Q: What does r2SCAN meta-GGA give for KSnP (P63mc) (remark: doubtful)?
A: The electron effective mass is 0.34 m₀.

Q: What does DFT (PBE) give for Al4GaInP2As4 (Pmm2, no. 25) (2/2 SL)?
A: The electron effective mass is 0.11 m₀.